Task: estimate the rev-vdW-DF2//r2SCAN+rVV10 result for the etch step (*O)3SiH + HF(g) → (*O)3SiF + H2(g) (HF replacing H) on α-cristobalite SiO2(101) with 4.9 Si-H per nm² (1.63 nm² surface cell) (remark: r2SCAN+rVV10 missed its lab check on barriers).
Answer: activation barrier relative to the adsorbed reactants 1.48 eV, saddle-point energy relative to the separated-reactant asymptote 1.19 eV and reverse barrier height measured from the adsorbed product state 2.62 eV